Computed values

Calculations on a 2D sheet of triclinic ZnPS<sub>3</sub> (space group #2) (layer count 2) with HSE06+D3 yield a cleavage energy of 0.22 J m-2. With r2SCAN, we obtain for I substituting for S (site 2 of 3) in Cu3PS4 (space group Pmn21) (6.25% I) a calculated largest energy gap near the Fermi level of 0.305 eV and a calculated occupied-unoccupied gap of 0.305 eV. With EAM (force field), we obtain for Ag10CuAu3 (space group Pm) a bulk modulus K of 114 GPa. Calculations on TlCuZrSe3 (space group Cmcm) with MACE-MPA-0 (machine-learned potential) yield a cell volume per atom of 24.9 Å^3/atom.